{"formula": "Ca4GeSe5", "sg": "I4", "xc": "PET-OMAD-S (machine-learned potential)", "C44 [GPa]": 21.40, "ν (Hill average)": 0.233, "longitudinal wave speed cL in a polycrystal [km/s]": 4.594, "polycrystalline shear wave velocity [km/s]": 2.710, "θD^el [K]": 306.5}
{"formula": "AuNbF6", "sg": "Fm-3m", "xc": "DFT-PBEsol", "E_f [eV per atom]": -2.35}
{"formula": "Hf4SnPN2", "sg": "P-6m2", "xc": "r²SCAN+SOC", "volume per atom [Å^3/atom]": 15.6}
{"formula": "AgCuAl2O4", "sg": "P-6m2", "case": "ε_biax = +0.5% in the (0001) plane", "xc": "vdW-DF-cx", "calculated VBM–CBM gap [eV]": 1.18}
{"formula": "Ti4NiZn", "sg": "P4/mmm", "xc": "PET-OMat-S (machine-learned potential)", "lowest optical phonon frequency at Γ (imaginary shown as negative) [cm⁻¹]": 118.7}
{"formula": "TeAsCl", "sg": "P3m1", "xc": "BEEF-vdW", "E_f [eV per atom]": -0.38}
{"formula": "Hf2TiNi", "sg": "P4mm", "xc": "DFT (r2SCAN)", "E_f [eV per atom]": -0.16}
{"formula": "CsCl-type RhGa", "xc": "WC", "near-Fermi-level density of states (DOS, window half-width ≈ 0.2 eV) [states/eV per atom]": 0.433, "average Fermi velocity [10⁵ m/s]": 4.648}